melt-quenched amorphous SiB:H (30 at.% Si, 43 at.% B and 27 at.% H, 2.060 g/cc)
functional: r²SCAN
remark: a learned potential made the glass
static k value: 14.1

melt-quenched amorphous GeSiSe (atomic ratio Ge:Si:Se = 17:50:33)
functional: r²SCAN
remark: a learned potential made the glass
static k value: 12.2

melt-quenched amorphous Hf19.6Al8.4Ta5.7O66.2
functional: r²SCAN
remark: a learned potential made the glass
static k value: 16.4

melt-quenched amorphous Si18.8La11.7Mg7.2O62.3
functional: r²SCAN
remark: a learned potential made the glass
static k value: 11.7

amorphous Si88Ba12 oxide
functional: r²SCAN
remark: a learned potential made the glass
static k value: 5.17

amorphous Ge27As26Te35S12
functional: r²SCAN
remark: a learned potential made the glass
static k value: 17.2

melt-quenched amorphous GeSeS (atomic ratio Ge:Se:S = 31:48:21)
functional: r²SCAN
remark: a learned potential made the glass
static k value: 8.00

melt-quenched amorphous Ta17.4Ba6.4La5.7Ge4O66.5
functional: r²SCAN
remark: a learned potential made the glass
static k value: 17.2

melt-quenched amorphous Ge2As3Te5
functional: r²SCAN
remark: a learned potential made the glass
static k value: 20.6

melt-quenched amorphous Ta24.6Hf4.7O70.8
functional: r²SCAN
remark: a learned potential made the glass
static k value: 19.5

melt-quenched amorphous La27.1Hf4.1Ta3.8Y2.6O62.3
functional: r²SCAN
remark: a learned potential made the glass
static k value: 26.5

melt-quenched amorphous Al24.4Sr12Hf5O58.6
functional: r²SCAN
remark: a learned potential made the glass
static k value: 10.9